Calculated properties

At the DD-PBE0 on HSE06 geometries level, a S–C defect pair (SN–CB) in BN (F-43m) (charge +1, spin 1/2, about C3v symmetry, nucleus: B with 4 N at 1.55 to 1.61 Å, 2.6 Å from the atom with the most spin, mean of 6 alike) shows an isotropic hyperfine parameter a for ¹¹B of 3.13 MHz, an axial part b of the boron-11 hyperfine tensor (where A∥ = a + 2b) of 1.05 MHz, a ¹¹B quadrupolar coupling constant C_Q of 0.61 MHz and a spin density integrated over the atom's Voronoi cell of 0.009 electrons.